| Compound | Space group | System | Theory | Remark | Result |
|---|---|---|---|---|---|
| gallium mononitride | P6₃mc | Na on Ga's site at the perfect basal screw dislocation, Burgers vector 1/3⟨11-20⟩, line along ⟨11-20⟩, core structure: shuffle set, in the middle of a six-membered ring, one defect per 12.7 Å of line | HSE06 on r²SCAN geometries | not checked against measurements | stable q (core site, EF − EV = Eg/2) -2 e; stable q (bulk site, EF − EV = Eg/2) -2 e; ε(0/-1) − E_VBM,bulk at the core 1.04 eV; ε(-1/-2) − E_VBM,bulk at the core 1.55 eV; bulk defect level (+1/0) above Ev 0.53 eV; bulk defect level (0/-1) above Ev 0.88 eV |
| carborundum | F4̄3m | P on C's site at the perfect screw dislocation, Burgers vector 1/2⟨110⟩, line along ⟨110⟩, core structure: glide set, reconstructed with a double period, one defect per 12.3 Å of line | HSE06 on r²SCAN geometries | not checked against measurements | stable q (core site, EF − EV = Eg/2) 1 e; stable q (bulk site, EF − EV = Eg/2) 1 e |
| elemental silicon | Fd3̄m | interstitial Na at the Frank partial of interstitial type, Burgers vector 1/3⟨111⟩, line along ⟨110⟩, fault plane (111), core structure: 5/7 ring, with every atom fourfold, one defect per 15.4 Å of line | HSE06 on r²SCAN geometries | not checked against measurements | stable q (core site, EF − EV = Eg/2) 1 e; stable q (bulk site, EF − EV = Eg/2) 1 e |
| interstitial Bi atom in porous organosilicate glass (SiCOH) with two methyls per three Si atoms | - | EF = Eg/2 above the VBM | DFT (r2SCAN) | not checked against measurements; the glass is a bond-switching model | q of the most stable charge state 0.00 e |